DFT results

| crystal | case | functional | remark | layer-averaged bond length for cation layer 1 (layer 1 outermost, both faces averaged) [Å] | layer-averaged bond length for cation layer 2 (layer 1 outermost, both faces averaged) [Å] | layer-averaged bond length for cation layer 3 (layer 1 outermost, both faces averaged) [Å] |
|---|---|---|---|---|---|---|
| vacuum-separated ZrO2 (100) slab containing 6 cation planes and constructed from the antipolar orthorhombic structure (space group Pbca) | clean surfaces, biaxial strain ε = -1.5%, indices of the 10.1 × 5.3 × 5.1 Å bulk cell | r²SCAN+rVV10 | not checked against measurements | 2.089 | 2.136 | 2.142 |